SrEu$_4$Mg (P4/mmm); HISS; theoretical band gap 0.00 eV
ordered Ca$_{0.5}$Sr$_{0.5}$TiO$_3$ (I$\bar{4}$2m), pressure: 4 GPa; BEEF-vdW; theoretical band gap 2.21 eV
CsGeBiBr6 (P312); DFT-HSE06; theoretical band gap 3.51 eV
Ag$_2$HgGeS$_4$ (I$\bar{4}$2m); DFT-HSE06; theoretical band gap 1.31 eV
Hf$_2$Rh$_2$Zn (Immm), in the Hf$_2$Co$_2$Zn lattice; LAK; theoretical band gap 0.00 eV
Mo2NiCo (P4/mmm), on the lattice of Mo2RhCo; DFT-r2SCAN; theoretical band gap 0.00 eV
BaZnBiSb (I4/mmm); M06-SX; theoretical band gap 0.00 eV
TaAgCu (P4/nmm); DFT-PBEsol; theoretical band gap 0.00 eV
Ba$_2$Bi$_2$O$_7$ (C2/m); DFT-HSE06; theoretical band gap 2.65 eV
HfAl2F8 (C2/m), +1% biaxial strain in the (010) plane; DFT-r2SCAN; theoretical band gap 2.87 eV
Zr$_2$PdLi$_3$Al$_2$ (P3m1), in the Zr$_2$PdCu$_3$Al$_2$ lattice; HSEsol; theoretical band gap 0.00 eV
Ni12AlSb3 (P4/mmm); DFT-r2SCAN; theoretical band gap 0.00 eV